Simulation summary

1. Mn2Y2AsPO2 [#99]: r2SCAN net moment 0.0 μB/atom
2. AuK2H5 [#123]: PBE net moment 0.0 μB/atom
3. BiKCs2F6 [#87]: r2SCAN net moment 0.0 μB/atom
4. UMnO4 [#74]: r2SCAN+rVV10 net moment 0.8 μB/atom
5. Fe2CaPN4 [#121]: r2SCAN net moment 0.0 μB/atom
6. Au3CuS2 [#2]: r2SCAN net moment 0.0 μB/atom
7. Co2Cs2O5 [#36]: r2SCAN+U net moment 0.0 μB/atom
8. Be5B7 [#215]: PBE net moment 0.0 μB/atom
9. Os2U [#194]: r2SCAN net moment 0.6 μB/atom
10. SmB3O6 [C2]: r2SCAN (remark: 4f moments left out) net moment 0.0 μB/atom
11. Sm3CBi [#221]: r2SCAN (remark: 4f moments left out) net moment 0.0 μB/atom
12. AlPtLa [#109]: r2SCAN (remark: the magnetic order is undecided) net moment 0.1 μB/atom
13. HfYbO3 [#221]: PBE net moment 0.0 μB/atom
14. PbSn5O6 [P4mm]: HSE06 net moment 0.0 μB/atom
15. MoSi2O5(AsO4) [Ccc2]: HSE06 net moment 0.0 μB/atom
16. BaCs4As2 [#15]: PBE net moment 0.0 μB/atom